DFT results

ωB97M-V/SMD//B3LYP-D4 gives the second transition state in the aqueous cleavage of the Si-O bond of Si(OH)3-OH by water (helped by HF) (3 further explicit waters, etchant at 1 mol/L, associative path; at this point: H transfer) a Si-O WBO (bond to leaving group) of 0.67, an IAO net charge q(Si) of the central atom of 1.88 e and an IAO partial charge of the leaving oxygen atom of -0.88 e. ωB97M-V/SMD//B3LYP-D4 gives the third transition state in the aqueous cleavage of the Si-O bond of SiF3-OGa(OH)2(H2O) (a cluster model of a silicate of Ga) by water (3 further explicit waters, in pure water, associative path; at this point: Si-O breaks) a Si-O WBO (bond to leaving group) of 0.13, an IAO net charge q(Si) of the central atom of 2.08 e and an IAO partial charge of the leaving oxygen atom of -0.84 e. ωB97M-V/SMD//B3LYP-D4 gives the second transition state in the aqueous cleavage of the Si-O bond of Si(OH)3-OSi(NH2)3 (a cluster model of silicon oxynitride) by water (3 further explicit waters, in pure water, associative path; at this point: 2 H transfers) a Si-O WBO (bond to leaving group) of 0.64, an IAO net charge q(Si) of the central atom of 1.87 e and an IAO partial charge of the leaving oxygen atom of -1.02 e. ωB97M-V/SMD//B3LYP-D4 gives the fourth transition state in the aqueous cleavage of the Si-O bond of Si(OH)3-OAs(OH)2 (a cluster model of arsenic-doped oxide) by HF with HCl (3 further explicit waters, etchant at 1 mol/L, its parts already together, associative path; at this point: Si-O breaks) a Si-O WBO (bond to leaving group) of 0.18, an IAO net charge q(Si) of the central atom of 1.97 e and an IAO partial charge of the leaving oxygen atom of -0.80 e. ωB97M-V/SMD//B3LYP-D4 predicts that TS1 (aqueous Si–O cleavage by OH⁻, Si(OH)2F-OSiH3 cluster model of SiO2) (4 further explicit waters, etchant at 1 mol/L, associative path; at this point: Si-O forms and 2 H transfers) has a Si-O WBO (bond to leaving group) of 0.68, an IAO net charge q(Si) of the central atom of 1.92 e, an IAO partial charge of the leaving oxygen atom of -1.03 e and a Wiberg bond order (WBO) of the forming silicon–oxygen bond of 0.28. ωB97M-V/SMD//B3LYP-D4 predicts that the fifth transition state in the aqueous cleavage of the Si-O bond of SiF3-OGa(OH)2(H2O) (a cluster model of a silicate of Ga) by H3PO4 (3 further explicit waters, etchant at 1 mol/L, associative path; at this point: Si-O breaks) has a Si-O WBO (bond to leaving group) of 0.06, an IAO net charge q(Si) of the central atom of 2.00 e and an IAO partial charge of the leaving oxygen atom of -0.89 e. ωB97M-V/SMD//B3LYP-D4 predicts that the second transition state in the aqueous cleavage of the Si-O bond of Si(OH)3-OC(O)CH3 (a cluster model of deposited SiO2) by OH⁻ (3 further explicit waters, etchant at 1 mol/L, associative path; at this point: Si-O breaks) has a Si-O WBO (bond to leaving group) of 0.26, an IAO net charge q(Si) of the central atom of 1.88 e and an IAO partial charge of the leaving oxygen atom of -0.67 e. ωB97M-V/SMD//B3LYP-D4 predicts that the third transition state in the aqueous cleavage of the Si-O bond of Si(OH)F2-OSiH3 (a cluster model of SiO2) by acid hydrolysis with H3O⁺ (2 further explicit waters, etchant at 1 mol/L, associative path; at this point: H transfer) has a Si-O WBO (bond to leaving group) of 0.44, an IAO net charge q(Si) of the central atom of 2.01 e and an IAO partial charge of the leaving oxygen atom of -0.86 e. ωB97M-V/SMD//B3LYP-D4 predicts that the second transition state in the aqueous cleavage of the Si-O bond of Si(OH)2F-OSi(OH)3 (a cluster model of SiO2) by H3PO4 (1 further explicit water, etchant at 1 mol/L, associative path; at this point: H transfer) has a Si-O WBO (bond to leaving group) of 0.40, an IAO net charge q(Si) of the central atom of 1.94 e and an IAO partial charge of the leaving oxygen atom of -0.92 e. ωB97M-V/SMD//B3LYP-D4 gives the first transition state in the aqueous cleavage of the Si-O bond of Si(NH2)2(OH)-OSiH3 (a cluster model of silicon oxynitride) by F⁻ with NH4⁺ (3 further explicit waters, etchant at 1 mol/L, its parts already together, associative path; at this point: Si-O forms and H transfer) a Si-O WBO (bond to leaving group) of 0.74, an IAO net charge q(Si) of the central atom of 1.86 e, an IAO partial charge of the leaving oxygen atom of -1.01 e and a Wiberg bond order (WBO) of the forming silicon–oxygen bond of 0.06. ωB97M-V/SMD//B3LYP-D4 predicts that the second transition state (TS2) in the mechanism by which H3PO4 cleaves the Si–O bond of Si(OSiH3)2(OCH3)-OSiH3 (a cluster representing SiO2) in water (3 further explicit waters, etchant at 1 mol/L, associative path; at this point: H transfer) has a Si-O WBO (bond to leaving group) of 0.67, an IAO net charge q(Si) of the central atom of 1.84 e and an IAO partial charge of the leaving oxygen atom of -1.01 e. ωB97M-V/SMD//B3LYP-D4 gives the second transition state (TS2) in the mechanism by which HF cleaves the Si–O bond of SiF3-OSi(OH)3 (a cluster representing SiO2) in water (1 further explicit water, etchant at 1 mol/L, associative path; at this point: H transfer) a Si-O WBO (bond to leaving group) of 0.49, an IAO net charge q(Si) of the central atom of 2.08 e and an IAO partial charge of the leaving oxygen atom of -0.94 e. ωB97M-V/SMD//B3LYP-D4 predicts that the second intermediate in the aqueous cleavage of the Si-O bond of Si(OH)F2-OH by two HF (3 further explicit waters, etchant at 1 mol/L, its parts already together, associative path; at this point: adduct) has a Si-O WBO (bond to leaving group) of 0.44, an IAO net charge q(Si) of the central atom of 2.04 e and an IAO partial charge of the leaving oxygen atom of -0.72 e. ωB97M-V/SMD//B3LYP-D4 gives the second transition state in the aqueous cleavage of the Si-O bond of Si(OH)2-O in the ring Si(OH)2O(SiH2O) (a cluster model of strained SiO2) by water (helped by NH3) (3 further explicit waters, etchant at 1 mol/L, associative path; at this point: Si-O breaks) a Si-O WBO (bond to leaving group) of 0.33, an IAO net charge q(Si) of the central atom of 1.86 e and an IAO partial charge of the leaving oxygen atom of -1.05 e. ωB97M-V/SMD//B3LYP-D4 predicts that the second transition state of Si-O bond rupture in the wet etching of SiO2 by aqueous HF2⁻ (cluster model Si(OH)2F-OSiH3) (1 further explicit water, etchant at 1 mol/L, associative path; at this point: Si-O breaks and H transfer) has a Si-O WBO (bond to leaving group) of 0.28, an IAO net charge q(Si) of the central atom of 1.99 e and an IAO partial charge of the leaving oxygen atom of -0.89 e. ωB97M-V/SMD//B3LYP-D4 gives transition state 3 in the aqueous-phase Si–O scission of the SiO2 model cluster SiF3-OSi(OH)3 by HF (2 further explicit waters, etchant at 1 mol/L, associative path; at this point: Si-O breaks and H transfer) a Si-O WBO (bond to leaving group) of 0.10, an IAO net charge q(Si) of the central atom of 2.04 e and an IAO partial charge of the leaving oxygen atom of -0.88 e.